DFT results

With r²SCAN, we obtain for La2NiGaO6 (C2/m) (collinear AFM, moments changing sign from one (010) plane to the next) a density of 7.154 g/cm³ and a mean distance to the nearest neighbour of 2.003 Å.